First-principles data

* orthorhombic Sc5TiAl6 intermetallic in No. 71: r²SCAN mean spins with what they induce (Ti) 0.71 μB
* tetragonal B1 C1 Co1 Hf1 in No. 129: r²SCAN reflectance (450 nm) 47 %, reflectance (550 nm) 51 %, reflectance (633 nm) 56 %, reflectance (650 nm) 56 %
* monoclinic cesium actinium tin sulfide CsAcSnS4 in No. 11: r²SCAN+rVV10 hole mass (along b) 0.29 m_e, hole mass (along a) 4.0 m_e, hole mass (normal to the ab plane) 26 m_e
* tetragonal zinc chromium iridium oxide ZnCrIrO6 in No. 102, 193Ir nuclear gamma resonance (NGR) spectrum: r²SCAN isomer shift against Ir metal (Ir) 0.53 mm/s
* hexagonal Al1 N2 S1 Ti4 in No. 187: r²SCAN mean Bader charge (Al) -0.84 e, mean Bader charge (Ti) 1.50 e, mean Bader charge (N) -1.91 e, mean Bader charge (S) -1.34 e
* Mn2Fe3W(PO4)6 in R3: r²SCAN+U mean Bader basin volume (Mn) 11.6 Å³, mean Bader basin volume (Fe) 7.5 Å³, mean Bader basin volume (W) 9.7 Å³, mean Bader basin volume (P) 2.8 Å³, mean Bader basin volume (O) 15.4 Å³
* Tl2CaCdCl6 in P4mm: r²SCAN+rVV10 calculated band gap 4.50 eV
* monoclinic Li2Pd3Ag4 intermetallic in No. 12: r²SCAN states at the Fermi level per eV per atom of its element (Pd 4d) 0.31, states at the Fermi level per eV per atom of its element (Ag 4d) 0.048
* monoclinic Ba8IrPdAu2 intermetallic in No. 10: r²SCAN states at the Fermi level per eV per atom of its element (Ba 5d) 0.47, states at the Fermi level per eV per atom of its element (Ir 5d) 0.11, states at the Fermi level per eV per atom of its element (Pd 4d) 0.042, states at the Fermi level per eV per atom of its element (Au 5d) 0.015
* FrBaTaS4 in P21/m: r²SCAN+rVV10 hole mass (along b) 0.66 m_e, hole mass (at 2° from a) 3.2 m_e, hole mass (at 2° from the normal to the ab plane) 26 m_e
* cubic scandium nickel telluride Sc12Ni6Te in No. 204: r²SCAN mean Bader basin volume (Sc) 14.4 Å³, mean Bader basin volume (Ni) 24.8 Å³, mean Bader basin volume (Te) 39.6 Å³
* orthorhombic lanthanum platinum telluride La7Pt2Te2 in No. 44: r²SCAN net spin moment (with spin-orbit coupling) 0.22 μB per formula unit
* orthorhombic F1 Ga1 S1 in No. 31: r²SCAN + SOC valence spin splitting 1 meV, conduction spin splitting 0.00 meV
* LaYIn6 in P-6m2: r²SCAN unscreened plasma energy of free electrons 3.83 eV, least unscreened plasma energy over polarisations 3.38 eV, lowest plasmon 12.03 eV, plasmonic quality −ε1/ε2 at 633 nm 0.69, sunlight absorbed by an opaque piece 31 %, daylight through a 10 nm film 18 %
* orthorhombic LaNiCuGa5 intermetallic in No. 44: r²SCAN reflectance (450 nm) 57 %, reflectance (550 nm) 60 %, reflectance (633 nm) 62 %, reflectance (650 nm) 62 %
* orthorhombic Cl1 Cr2 I1 Te2 in No. 25: r²SCAN+rVV10 electrons per atom (filled shells, Cr 3d) 4.8, band centre from the Fermi level (filled shells, Cr 3d) -2.26 eV, electrons per atom (filled shells, Te 5s) 1.8, band centre from the Fermi level (filled shells, Te 5s) -11.18 eV, electrons per atom (filled shells, Te 5p) 4.4, band centre from the Fermi level (filled shells, Te 5p) -2.77 eV
* monoclinic rubidium potassium thallium fluoride Rb2KTlF6 in No. 12: r²SCAN r2SCAN gap without the coupling 4.51 eV
* cubic VNiRuAl intermetallic in No. 216: r²SCAN absorption of a small sphere in water (400 to 700 nm) 8.6 μm²/μm³, absorption of a small sphere in water (700 to 1350 nm) 3.8 μm²/μm³
* tetragonal Zr4Cu3Zn intermetallic in No. 123: r²SCAN energy of formation -0.15 eV per atom
* tetragonal cobalt titanium niobium oxide CoTiNbO6 in No. 102: r²SCAN+U nearest neighbours (Co–O) 1.91 Å, nearest neighbours (Ti–O) 1.92 Å, nearest neighbours (Nb–O) 1.96 Å
* orthorhombic Mn1 O9 P3 Rb1 in No. 62: r²SCAN+U volume 15.2 Å³ per atom
* tetragonal Hf1 P1 Se1 in No. 129: r²SCAN+rVV10 permittivity at 633 nm (ε1) 4.7, permittivity at 633 nm (ε2) 7.0
* rhombohedral thallium yttrium plutonium selenide Tl4Y3PuSe8 in No. 166: r²SCAN+rVV10 band centre from the valence band top (filled shells, Pu 5f) -0.58 eV, electrons per atom (filled shells, Se 4p) 4.6, band centre from the valence band top (filled shells, Se 4p) -2.53 eV
* monoclinic gallium sulfide GaS in No. 12: r²SCAN+rVV10 gap slope with pressure -100 meV/GPa, calculated gap slope with log volume 2.30 eV, calculated least direct gap slope with log volume 2.03 eV, hydrostatic bulk modulus 22.9 GPa [observed: GaS (P63/mmc): bulk modulus 37 GPa]